First-principles data

A complex of a H interstitial defect and Nb at the Zr position in monoclinic ZrO₂ in P2₁/c, No. 14 (charge +1, spin 1/2, about C1 symmetry, nucleus: Zr with 7 O at 2.05 to 2.26 Å, 3.41 Å from the atom with the most spin) was studied in r2SCAN on HSE06 geometries (remark: not checked against measurements), where its quadrupolar coupling constant of ⁹¹Zr equals -25.0 MHz.